Compound; Space group; Theory; Result; expt.
Li5CSe2; I4/m, No. 87; r²SCAN; formation energy from the elements -1.07 eV/atom; -
orthorhombic antiperovskite Ca3PN; -; diffusion Monte Carlo on cohesion (with LDA's fixed nodes); E_coh (DMC) 3.77 eV/atom; -
FeAuF5; P-1; r2SCAN+U; formation energy from the elements -1.91 eV/atom; -
NaAsSeS; Cc, No. 9; r²SCAN; magnetic moment 0.00 Bohr magnetons per atom; -
Rb2LaIBr4; R-3m, No. 166; HSEsol; calculated bandgap 4.53 eV; -
SiCH6Br2; P-1, No. 2; r2SCAN+D4; magnetic moment 0.00 Bohr magnetons per atom; -
Sr2MgWO6; I4/m, No. 87; r²SCAN; ε_elec from r2SCAN 4.03; -
beta-GaO(OH); -; r2SCAN+U; "mass per unit volume 5.41 g cm⁻³; E_compound − E_competing phases 14 meV atom⁻¹"; GaO(OH) (orthorhombic, Pnma): density 5.2 g/cm³